Computed values

We ran r²SCAN+D3(BJ) on C5H5ClIAs in P21/m and found that its mean first-shell distance at the As site is 1.846 angstrom.
When NaCuZrTe3 in Cmcm is calculated with SevenNet-0 (machine-learned potential), the frequency of the lowest Γ-point optical mode (negative values denote imaginary frequencies) is 26.64 cm-1.
We ran DFT (LDA) on C11H12FAtN4O3 in P1 and found that its volume per atom is 9.4 Å³/atom.
When C6H10N4O in P-1 (at p = 0.5 GPa) is calculated with HSE06+D3, the calculated Eg (direct) is 5.164 eV.
When CrMnAs2 in Pmn21 (+0.5% equibiaxial strain in (100)) is calculated with DFT-r2SCAN, the DOS within ~0.2 eV of EF is 0.583 states/eV per atom, the spin polarization near the Fermi level is -23.57 % and the maximum spin magnetic moment on a single atom is 2.583 μB.
When CsRb3P2Br10 in Pmm2 is calculated with DFT-PBEsol, the isotropic aggregate VS is 1.306 km/s and the elastic Debye temperature θD is 131.9 K.
When KZnInCl6 in P312 is calculated with GW (G₀W₀@r²SCAN), the calculated VBM–CBM gap is 6.50 eV.
When C6H3I3 in P212121 (at p = 4.5 GPa) is calculated with HSE06+D3, the frequency of the lowest Γ-point optical mode (negative values denote imaginary frequencies) is 32.40 cm-1.
When Ce2PdPt5Al4 in Cmmm is calculated with DFT-r2SCAN (remark: doubtful), the DOS within ~0.4 eV of EF is 0.829 states/eV per atom.
When FeNi7 in P-6m2 is calculated with PBEsol+DMFT, the largest lasting magnetic moment of any d shell in the paramagnetic regime is 2.576 μB and the highest instantaneous on-site magnetic moment of the d electrons is 2.796 μB.
We ran WC on RuIr in P-3m1 (-3% equibiaxial strain in (0001)) and found that its Fermi velocity averaged over the Fermi surface is 5.335 10⁵ m/s.
We ran PBEsol0 on C9H4IN3S2 in P21/c and found that its calculated VBM–CBM gap is 3.01 eV.